| Formula | Symmetry | Theory | Result |
|---|---|---|---|
| Ca2Ag5Au4 | Fmmm | r2SCAN | plasma frequency 5.10 eV; rms Fermi velocity 8.43 ×10⁵ m/s; resistivity times mean free path 16.8 ×10⁻¹⁶ Ω m²; lowest plasma frequency 4.36 eV; highest plasma frequency 5.99 eV; resistivity times mean free path along best axis 12.5 ×10⁻¹⁶ Ω m² |
| parkerite (Ni3Bi2S2) | - | r2SCAN | width of hyperbolic range 0.00 eV; mean interband ε2 from 800 to 2500 nm 30 |
| TaNbO2N2 | C2/m | r2SCAN | computed least direct gap 2.39 eV; computed band gap with spin-orbit coupling 2.33 eV |
| HfTiTa14 | Cmmm | r2SCAN | wavelength (dip in reflectance) 530 nm; reflectance (dip in reflectance) 35 % |
| Pt5Cu3 | R-3m | r2SCAN | nearest neighbours (Pt–Cu) 2.70 Å; nearest neighbours (Pt–Pt) 2.70 Å |
| La2Ir4SnGe3 | P-4m2 | r2SCAN | absorption of a small sphere in water (400 to 700 nm) 16 μm²/μm³; absorption of a small sphere in water (700 to 1350 nm) 5.5 μm²/μm³ |
| Nb9Mo7 | Pm-3m | r2SCAN | unscreened plasma energy of free electrons 7.94 eV; lowest plasmon 10.98 eV; plasmonic quality −ε1/ε2 at 633 nm 0.15; sunlight absorbed by an opaque piece 31 %; daylight through a 10 nm film 19 %; mean interband ε2 from 800 to 2500 nm 31 |
| CeScI4 | P2/m | r2SCAN+rVV10 | formation energy -1.38 eV per atom |
| Ta3Au | P4/mmm | r2SCAN | states at the Fermi level per eV per atom of its element (Ta 5d) 0.83; states at the Fermi level per eV per atom of its element (Au 5d) 0.19 |
| C18H16IS8 | P-1 | r2SCAN+rVV10 | mean Bader basin volume (C) 9.9 Å³; mean Bader basin volume (H) 6.5 Å³; mean Bader basin volume (S) 23.4 Å³; mean Bader basin volume (I) 54.4 Å³ |
| Pt3AuZn2 | P4/mmm | r2SCAN | reflectance (450 nm) 54 %; reflectance (550 nm) 61 %; reflectance (633 nm) 62 %; reflectance (650 nm) 62 % |
| Ca3IrN3 | Cmcm | r2SCAN | electrons per atom (filled shells, Ir 5d) 7.2; band centre from the Fermi level (filled shells, Ir 5d) -4.37 eV; electrons per atom (filled shells, N 2p) 4.5; band centre from the Fermi level (filled shells, N 2p) -3.89 eV |